First-principles data

Q: What does RPBE//rev-vdW-DF2 give for the hydrogenation of hfac* by H$_{2}$O* to hfacH* and OH* on Rh(111) (Hhfac: hexafluoroacetylacetone (enol), hfac: hexafluoroacetylacetonate) (remark: the saddle is mainly another motion than the bond's breaking)?
A: The activation barrier with respect to the separately adsorbed reactants is 0.34 eV.

Task: estimate the r2SCAN result for an O atom (bonded to 2 In and 1 Ga at 1.82 to 2.19 Å) in low-density amorphous InGaZnO$_{4}$ (5.24 g/cm³) (sample 6, generated by quenching, no defect introduced) (remark: such values missed their lab check; a learned potential made the glass).
Answer: ¹⁷O quadrupole coupling C_Q (eQV_zz/h) 3.54 MHz and electric field gradient asymmetry parameter 0.81

Task: estimate the r²SCAN+rVV10 result for one Ne atom in organosilicate glass (SiCOH) with CH3/Si = 1 (Si$_{22}$C$_{22}$O$_{33}$H$_{66}$ model) (most favorable site in one cell, center to nearest glass atom 2.65 Å before insertion, shortest contact after insertion 2.66 Å for Ne–H) (remark: not checked against measurements; the glass is a bond-switching model).
Answer: E$_{sol}$ (vs. free gas, < 0 if bound) -0.14 eV and zero-point correction to the dissolution energy 0.01 eV

Task: estimate the DD-PBE0 result for N occupying the oxygen site in amorphous 3:1:1 In-Ga-Zn oxide (in place of an O atom that had three In nearest neighbors at 2.09, 2.12 and 2.15 Å) (remark: a learned potential made the glass; not checked against measurements, and a related check on crystals missed; a single hole may be bound too weakly; one site in one model).
Answer: (+/0) CTL below the CBM 1.09 eV, (0/-) CTL below the CBM 0.37 eV, (+/0) CTL above the VBM 2.02 eV and (0/-) CTL above the VBM 2.74 eV

Q: What does r2SCAN give for an extra Ir atom in amorphous TiB2 (relaxed from the largest voids, mean over sites) (remark: a learned potential made the glass)?
A: The Bader charge of Ir at the saddle point of the lowest-barrier hop is -0.90 e, the volume of the Bader basin of Ir at the easiest hop's saddle is 19.3 Å3, the Ir magnetic moment at the saddle point of the easiest hop is 0.0 μB and the shortest interatomic distance to Ir at the saddle point of the minimum-barrier jump is 2.06 Å.

Q: What does LC-ωPBE-D3(BJ)/SMD//B3LYP-D4 give for Si-C cleavage by HF$_{2}$⁻(aq) in Si(CH$_{2}$SiH$_{3}$)(OH)$_{2}$-CH$_{2}$SiH$_{3}$ (cluster model for SiC or SiCO) (3 further explicit waters, etchant at 1 mol/L, an alternative to the lowest path found, dissociative path) (remark: this method missed its lab check; rough, as a constrained structure stands in for a saddle)?
A: The largest free energy barrier at 25 °C measured from the reactants or any preceding minimum is 165.2 kJ mol⁻¹.

Q: What does rev-vdW-DF2 give for gaseous Ga2(C6H14NO)2(tBu)4 (C6H14NO has SMILES CC(C)(C)NCC[O-]) (from the crystal with space group P21/c, 2 formula units per primitive cell)?
A: The dipole moment μ is 1.62 D, the average gallium–oxygen bond length is 1.996 Å and the average gallium–carbon bond length is 2.029 Å.

Task: estimate the DD-RSH-CAM result for substitutional H on the O site in monoclinic WO$_{3}$ in No. 14 (site 4e (2 × W, mean bond length 1.91 Å)) (remark: a lower state may be missing; a further charge may be stable; this method missed its lab check).
Answer: q$_{max}$ (stable charge states) 1 e and minimum stable charge q$_{min}$ 0.00 e

Task: estimate the r²SCAN + T-matrix and Boltzmann transport result for a substitutional Er atom in Si (1E20 defects/cm3 of charge +1, Er relaxes away from the ideal site, phonon scattering by carriers not included) (remark: this method missed its lab check on dopants that give free carriers; rough, as its electronic state depends on the k-points; sensitive to a small gap between the defect's levels).
Answer: phonon thermal conductivity k$_{ph}$ at 300 K for a Casimir length of 20 nm 11.5 W m⁻¹ K⁻¹, phonon thermal conductivity k$_{ph}$ at 300 K for a Casimir length of 100 nm 19.3 W m⁻¹ K⁻¹ and phonon thermal conductivity k$_{ph}$ at 300 K for a Casimir length of 1000 nm 25.8 W m⁻¹ K⁻¹

Task: estimate the LAK on r²SCAN geometries result for a Zn atom (bonded to 5 O; 2.40 Å from the defect) at interstitial H (charge +1; as a hydroxyl; nearest metals Zn at 2.4 Å, Ga at 2.5 Å, In at 2.6 Å, In at 2.9 Å and Ga at 3.0 Å) in amorphous In-Ga-Zn oxide (In:Ga:Zn = 3:2:1) (remark: such values missed their lab check; a learned potential made the glass).
Answer: electric quadrupole interaction constant C_Q(⁶⁷Zn) -25.0 MHz

Task: estimate the r2SCAN result for the O–O complex (O$_{C}$–O$_{C}$) in 4H-SiC (4H polytype, +2 charge state, C site with 4 Si neighbors at 1.88–1.90 Å).
Answer: Bader charge of one C atom 4.3 Å from the defect center -2.73 e

Q: What does r²SCAN-D4/SMD//B3LYP-D4 give for aqueous Si-O scission with HF as the etching species (Si(OSiH$_{3}$)F$_{2}$-OSiH$_{3}$ cluster for SiO$_{2}$) (4 additional explicit H₂O, etchant at 1 mol L⁻¹, associative reaction path) (remark: this method missed its lab check)?
A: The Gibbs free energy of the reactant complex relative to the separated reactants at 25 °C is 21.5 kJ mol⁻¹, the G(TS1) − G(separated reactants) for Si–F formation at 25 °C is 29.2 kJ mol⁻¹, the relative Gibbs energy of intermediate 1 (adduct, 25 °C, separated reactants = 0) is 10.3 kJ mol⁻¹, the ΔG(separated reactants → transition state 2) for forming the Si–O bond at 25 °C is 36.6 kJ mol⁻¹, the relative Gibbs energy of the adduct INT2 (25 °C, separated reactants as zero) is 31.7 kJ mol⁻¹ and the Int3 adduct free energy vs. free reactants (25 °C) is 28.8 kJ mol⁻¹.

Task: estimate the PBEsol on r²SCAN geometries result for an extra Si atom in amorphous W2N (relaxed from the largest voids, mean over sites) (remark: the same calculation in r2SCAN missed its lab check; a learned potential made the glass; the glass settled further at some sites; single hops understate the barrier to diffusion).
Answer: smallest single-jump activation barrier 1.19 eV and E$_{sol}$ at the saddle point of the easiest hop, referenced to bulk Si 1.14 eV

Q: What does scalar-relativistic r²SCAN give for the isolated neutral Co–Se diatomic system (pair potential normalized to the Coulomb repulsion of the bare nuclei, lowest electronic state obtained) (remark: not checked against measurements)?
A: The interatomic screening function at 0.25 Å separation is 0.179, the interatomic screening function at 0.3 Å separation is 0.141, the interatomic screening function at 0.35 Å separation is 0.111, the interatomic screening function at 0.4 Å separation is 0.0859, the interatomic screening function at 0.45 Å separation is 0.0678 and the interatomic screening function at 0.5 Å separation is 0.0548.

Q: What does RPBE on r²SCAN+rVV10 geometries give for single Bi atom on freestanding pristine monolayer 1T-PtS$_{2}$ (remark: not checked against measurements)?
A: The energy barrier for passing through the monolayer from the landing site is 2.40 eV.

Q: What does ωB97M-V//ωB97X-D3(BJ) give for the dissociative attachment process e + SiH(OH) → H + Si(OH)⁻ in the gas phase (remark: not checked against measurements)?
A: The thermochemical threshold at 0 K is 2.86 eV.